Calculated properties

KLi5Se3 [Amm2] by r2SCAN, of the electrons alone → refractive index anisotropy (Δn) 0.006, RI 1.967
LuNaS2 [R-3m] by HSE → ΔHf -2.0 eV per atom